Sn3Si2C3 (space group Fmm2, #42), lattice parameters set to Ge3Si2C3 values; OFR2; N(E) within ~0.2 eV of E_F 0.087 states/eV per atom
TaNbPd4 (space group Cmmm), -1% biaxial strain in the (001) plane; PBEsol; N(E) within ~0.2 eV of E_F 0.598 states/eV per atom; energy relative to the unstrained structure 4.612 meV/atom; mean in-plane stress σ_∥ (positive = tensile) -4.946 GPa